{"formula": "Ag7TaS6", "sg": "Pc", "case": "W on Ta's site", "xc": "HSE06", "remark": "further charges may be stable", "trap level E_t − E_v (+/0) [eV]": 1.17, "trap depth E_c − E_t (+/0) [eV]": 0.52}
{"formula": "SrVxNb1−xO3 (x = 0.75)", "sg": "No. 221", "case": "random alloy", "xc": "r2SCAN+U", "mean absolute spin magnetic moment within V atomic spheres [Bohr magnetons]": 1.04}
{"formula": "hcp Co", "sg": "No. 194", "case": "interstitial carbon (C_i) diffusion", "xc": "r²SCAN", "remark": "In r2SCAN this host's supercell distorts by itself, as its close-packed layers shift by about 0.02 Å into pairs, which gains about 0.3 eV", "2D migration barrier in the (0 0 1) plane [eV]": 1.34, "upper bound to the energy barrier for migration in three dimensions [eV]": 1.70}
{"formula": "Cr0.75Zn0.25Pt3", "sg": "Pm-3m", "case": "random alloy", "xc": "r²SCAN", "mean absolute spin magnetic moment within Cr atomic spheres [Bohr magnetons]": 3.10}
{"formula": "Au2ZrAl", "sg": "Fm-3m", "case": "(111) surface, ending in half a plane of Al over Au", "xc": "r²SCAN", "work function [eV]": 4.57}
{"formula": "ordered In0.75Ga0.25P", "sg": "No. 215", "case": "Si_Ga center", "xc": "HSE06", "trap level E_t − E_v (+/0) [eV]": 1.57, "trap depth E_c − E_t (+/0) [eV]": 0.00}
{"formula": "Lu3B5O12", "sg": "No. 53", "case": "Cl_O center, 4h position, fractional coordinates 0, 0.24, 0.07", "xc": "HSE06", "trap level E_t − E_v (+/−) [eV]": 5.86, "trap depth E_c − E_t (+/−) [eV]": 1.30}
{"formula": "GaP", "case": "Al migration by the interstitial mechanism, zinc-blende, charge +1", "xc": "HSE06", "3D migration barrier [eV]": 1.32}
{"formula": "rutile MgF2", "sg": "No. 136", "case": "F_i center", "xc": "r2SCAN with HSE06 band edges", "no. of unpaired electrons for defect charge +1": 0.00, "no. of unpaired electrons for defect charge 0": 1, "no. of unpaired electrons for defect charge -1": 0.00}
{"formula": "Bi2BaO6(111)", "sg": "No. 70", "case": "outermost layer O, subsurface Ba, from the bulk band edges", "xc": "r²SCAN", "electron affinity χ [eV]": 5.29}
{"formula": "CdSnAs1.5P0.5", "sg": "I-42d", "case": "random alloy", "xc": "r2SCAN+rVV10", "enthalpy of mixing [meV/atom]": 2.3, "regular-solution interaction parameter [eV per shared site]": 0.025, "ρ [g/cc]": 5.47, "relative volume deviation from Vegard's law [%]": -0.1}
{"formula": "MgCa4Si2N6", "sg": "No. 70", "case": "v_Si center, in the growth limit that most favours this defect", "xc": "r2SCAN with HSE06 band edges", "defect formation energy E^f for a mid-gap Fermi level [eV]": 3.98}
{"formula": "ordered ZnTe0.5S0.5", "sg": "No. 8", "case": "S_Zn center, Wyckoff site 2a, (x, y, z) = (0.23, 0, 0.75), atomic chemical potentials minimizing the defect formation energy", "xc": "r2SCAN with HSE06 band edges", "defect formation energy E^f for a mid-gap Fermi level [eV]": 2.78}
{"formula": "Ge2Sb2Se5", "sg": "No. 164", "case": "v_Se center, 2d (1/3, 2/3, z) with z = 0.41, growth limit where the defect's ΔH_f is lowest", "xc": "r2SCAN+rVV10 with HSE06 band edges", "remark": "further charges may be stable", "defect formation energy E^f for a mid-gap Fermi level [eV]": 0.81}
{"formula": "Zn3TeS2", "sg": "No. 9", "case": "v_Zn center, 4a (0.04, 0.24, 0.5)", "xc": "r2SCAN with HSE06 band edges", "emission FWHM at room temperature for electron capture in charge state -1 [eV]": 0.36}
{"formula": "zinc-blende CdTe", "sg": "F-43m", "case": "P on Te's site next to interstitial H", "xc": "HSE06", "net spin magnetic moment m_s at defect charge 0 [Bohr magnetons]": 0}